Calculated properties

Crystal & Symmetry & System & Method & Remark & Result \\
\hline
VCr8 & I4/mmm & (100) surface, 17.0 Å film & DFT-PBEsol & doubtful: a missing or small moment may come from starting with too little spin, or none & surface energy γ 4.11 J/m^2 \\
Y$_{4}$Ga$_{2}$O & I4/mmm & - & r2SCAN+D3(BJ) & - & heat of formation -1.36 eV/atom \\
Hf2Au3 & P4/nmm & (100) surface, 5.3 Å film & DFT-r2SCAN & - & work function φ 4.05 eV \\
MgCd$_{2}$Hg$_{2}$S$_{5}$ & Imm2 & (100) facet, 8.2 Å thick film & PBEsol+D3 & - & EA 4.38 eV \\